DFT results

## Si0.5Ge0.5(100), with OH on each dimer's Si and H on its Ge, on alternate sides of the row, reaction O-[C3H9Si]* + HfCl4 → O-HfCl3* + [C3H9Si]Cl at a full inhibitor layer of (dimethylamino)trimethylsilane (bound by SiMe3(NMe2) + H* → SiC3H9* + C2H7N; 3.3 per nm²), less one molecule per cell,, 1.22 nm² cell, gas at 10 Pa
transition-state theory on rev-vdW-DF2//r²SCAN+rVV10 results
remark: not checked against measurements; one random arrangement of the alloy; with estimated vibrations
log10(r$_{net}$ / s⁻¹) per site at 150 °C, competing reactions neglected: -15.9
log10(r$_{net}$ / s⁻¹) per site at 250 °C, competing reactions neglected: -13.1
log10(r$_{net}$ / s⁻¹) per site at 350 °C, competing reactions neglected: -11.1

## amorphous WO$_{3}$ with 4.1 × 10¹⁴ OH/cm² (model of W native oxide), reaction [C2H5O]* + MoCl5 → Cl* + [C2H5O]MoCl4 at a full inhibitor layer of ethanol (bound by EtOH + OH* → C2H5O* + H2O; 3.4 per nm²), 10 Pa gas pressure, 1.46 nm² cell
transition-state theory on r²SCAN+rVV10 results
remark: not checked against measurements; a higher saddle may lie on the way; an unconfirmed saddle; one patch of a glass that a learned potential made; with estimated vibrations
log10(r$_{net}$ / s⁻¹) per site at 250 °C, competing reactions neglected: -9.5
log10(r$_{net}$ / s⁻¹) per site at 400 °C, competing reactions neglected: -7.5
log10(r$_{net}$ / s⁻¹) per site at 550 °C, competing reactions neglected: -6.1

## non-crystalline HfO$_{2}$ with 6.7 surface OH groups per square nanometer, reaction O-H* + HfI4 → O-HfI3* + HI at a full inhibitor layer of (dimethylamino)trimethylsilane (bound by SiMe3(NMe2) + H* → SiC3H9* + C2H7N; 2.5 per nm²), less one molecule per cell,, 10 Pa gas pressure, 1.19 nm² cell
transition-state theory on HSE06-D3(BJ)//r²SCAN+rVV10 results
remark: not checked against measurements; a higher saddle may lie on the way; a lower path may exist; from a constrained structure, not a true saddle; one patch of a glass that a learned potential made; the rate leaves out the wait in a deeper state, so may be far too fast; the top may be a constrained point on the way into the layer; with estimated vibrations
log10(r$_{net}$ / s⁻¹) per site at 150 °C, competing reactions neglected: 0.3
log10(r$_{net}$ / s⁻¹) per site at 250 °C, competing reactions neglected: 2.7

## bare Mo(110) surface, reaction Mo(CO)6 → Mo(CO)5* + CO* at a full inhibitor layer of butyltrihydroxysilane (bound by Si(nBu)(OH)3 → SiC4H11O3* + ½ H2; 5.2 per nm²), 10 Pa gas pressure, 1.54 nm² cell
transition-state theory on r²SCAN+rVV10 results
remark: not checked against measurements; an inhibitor lifts off the surface, over an unknown barrier; from a constrained structure, not a true saddle; includes a rearrangement of the surface; other bonds change too; the final products' energy is unknown; the inhibitors move aside, over an unknown barrier; the reference layer relaxed to a lower form; with estimated vibrations
log10(r$_{net}$ / s⁻¹) per site at 150 °C, competing reactions neglected: -78.5
log10(r$_{net}$ / s⁻¹) per site at 250 °C, competing reactions neglected: -64.2
log10(r$_{net}$ / s⁻¹) per site at 350 °C, competing reactions neglected: -54.5

## non-crystalline Al$_{2}$O$_{3}$ with 7.2 surface OH groups per square nanometer, reaction butanal → butanal* (bound by its C and its O, with one of the surface's OH pulled off it and onto the C in the product's settled form), 10 Pa gas pressure, 1.11 nm² cell
transition-state theory on HSE06-D3(BJ)//r²SCAN+rVV10 results
remark: r2SCAN+rVV10 missed its lab check on sticking probabilities; includes a surface proton's move; one patch of a glass that a learned potential made; the product can fall back, so it assumes a further step that takes 1 s; the slab has a lower form
log10(r$_{net}$ / s⁻¹) per site at 150 °C, competing reactions neglected: -6.3
log10(r$_{net}$ / s⁻¹) per site at 250 °C, competing reactions neglected: -6.4
log10(r$_{net}$ / s⁻¹) per site at 350 °C, competing reactions neglected: -7.7
log10(r$_{net}$ / s⁻¹) per site at 450 °C, competing reactions neglected: -8.7

## clean TiN(100) surface, reaction [C7H5O2]* + Ru(tmm)(CO)3 → [C7H5O2]Ru(tmm)(CO)2* + CO (Ru(tmm)(CO)3 = tricarbonyl(trimethylenemethane)ruthenium) at a full inhibitor layer of benzoic acid (bound by PhCOOH → C7H5O2* + ½ H2; 5.6 per nm²), 10 Pa gas pressure, 1.78 nm² cell
transition-state theory on rev-vdW-DF2//r²SCAN+rVV10 results
remark: not checked against measurements; a structure isn't fully relaxed; from a constrained structure, not a true saddle; its electronic state is in doubt; other bonds change too; the final products' energy is unknown; with estimated vibrations
log10(r$_{net}$ / s⁻¹) per site at 150 °C, competing reactions neglected: -188.8
log10(r$_{net}$ / s⁻¹) per site at 250 °C, competing reactions neglected: -153.2
log10(r$_{net}$ / s⁻¹) per site at 350 °C, competing reactions neglected: -129.0

## bare Cu(111) surface, reaction [C4H10Si]H* + Ru(EtCp)2 → [C4H10Si]Ru(EtCp)* + EtCpH (Ru(EtCp)2 = bis(ethylcyclopentadienyl)ruthenium) at a full inhibitor layer of butylsilane (bound by SiH3(nBu) → SiC4H11* + ½ H2; 6.1 per nm²), less one molecule per cell,, 10 Pa gas pressure, 1.48 nm² cell
transition-state theory on optB88-vdW//r²SCAN+rVV10 results
remark: not checked against measurements; from a constrained structure, not a true saddle; its electronic state is in doubt; the final products' energy is unknown; with estimated vibrations
log10(r$_{net}$ / s⁻¹) per site at 150 °C, competing reactions neglected: -59.6
log10(r$_{net}$ / s⁻¹) per site at 250 °C, competing reactions neglected: -48.3
log10(r$_{net}$ / s⁻¹) per site at 350 °C, competing reactions neglected: -40.6

## amorphous MoO3 with 4.1 OH per nm² (a model of molybdenum's native oxide), reaction Ru(EtCp)2 → C14H17Ru* + H* (by C-H scission; Ru(EtCp)2 = bis(ethylcyclopentadienyl)ruthenium) at a full inhibitor layer of pyridine (bound by pyridine → C5H4N* + H*; 2.0 per nm²), 1.46 nm² cell, gas at 10 Pa
transition-state theory on HSE06-D3(BJ)//r²SCAN+rVV10 results
remark: not checked against measurements; a higher saddle may lie on the way; a structure isn't fully relaxed; from a constrained structure, not a true saddle; its electronic state is in doubt; one patch of a glass that a learned potential made; the product can fall back, so it assumes a further step that takes 1 s; with estimated vibrations
log10(r$_{net}$ / s⁻¹) per site at 150 °C, competing reactions neglected: -33.2
log10(r$_{net}$ / s⁻¹) per site at 250 °C, competing reactions neglected: -27.0
log10(r$_{net}$ / s⁻¹) per site at 350 °C, competing reactions neglected: -22.8

## bare Ta(110) surface, reaction Ru(EtCp)2 → Ru(EtCp)* + EtCp* (Ru(EtCp)2 = bis(ethylcyclopentadienyl)ruthenium), 10 Pa gas pressure, 1.23 nm² cell
transition-state theory on r²SCAN+rVV10 results
remark: this method missed its lab check on sticking probabilities; a higher saddle may lie on the way; the adsorbed molecule has a nearly broken bond
log10(r$_{net}$ / s⁻¹) per site at 150 °C, competing reactions neglected: 3.7
log10(r$_{net}$ / s⁻¹) per site at 250 °C, competing reactions neglected: 4.1
log10(r$_{net}$ / s⁻¹) per site at 350 °C, competing reactions neglected: 4.1
log10(r$_{net}$ / s⁻¹) per site at 450 °C, competing reactions neglected: 4.1

## non-crystalline SiO$_{2}$ with 4.1 surface OH groups per square nanometer, reaction Co(CO)3(NO) → Co(CO)2(NO)* + CO at a full inhibitor layer of (dimethylamino)trimethylsilane (bound by SiMe3(NMe2) + H* → SiC3H9* + C2H7N; 2.8 per nm²), less one molecule per cell,, 10 Pa gas pressure, 1.45 nm² cell
transition-state theory on optB88-vdW//r²SCAN+rVV10 results
remark: not checked against measurements; from a constrained structure, not a true saddle; one patch of a glass that a learned potential made; the slab has a lower form; with estimated vibrations
log10(r$_{net}$ / s⁻¹) per site at 150 °C, competing reactions neglected: -8.7
log10(r$_{net}$ / s⁻¹) per site at 250 °C, competing reactions neglected: -6.9
log10(r$_{net}$ / s⁻¹) per site at 350 °C, competing reactions neglected: -5.7

## CoSi$_{2}$(111) (bare, Si-Co-Si termination), reaction MoCl5 → MoCl4* + Cl*, 10 Pa gas pressure, 1.10 nm² cell
transition-state theory on optB88-vdW//r²SCAN+rVV10 results
remark: r2SCAN+rVV10 missed its lab check on sticking probabilities; a lower, reacted state exists; the product can fall back, so it assumes a further step that takes 1 s
log10(r$_{net}$ / s⁻¹) per site at 150 °C, competing reactions neglected: 2.6
log10(r$_{net}$ / s⁻¹) per site at 250 °C, competing reactions neglected: 2.1
log10(r$_{net}$ / s⁻¹) per site at 350 °C, competing reactions neglected: 1.8
log10(r$_{net}$ / s⁻¹) per site at 450 °C, competing reactions neglected: 1.5

## bare W(110) surface, reaction MoO2(acac)2 → C10H13MoO6* + H* (by C-H scission; MoO2(acac)2 = bis(acetylacetonato)dioxomolybdenum) at a full inhibitor layer of butanethiol (bound by BuSH → C4H9S* + ½ H2; 6.1 per nm²), 10 Pa gas pressure, 1.48 nm² cell
transition-state theory on rev-vdW-DF2//r²SCAN+rVV10 results
remark: not checked against measurements; from a constrained structure, not a true saddle; the final products' energy is unknown; with estimated vibrations
log10(r$_{net}$ / s⁻¹) per site at 150 °C, competing reactions neglected: -75.1
log10(r$_{net}$ / s⁻¹) per site at 250 °C, competing reactions neglected: -61.9
log10(r$_{net}$ / s⁻¹) per site at 350 °C, competing reactions neglected: -52.9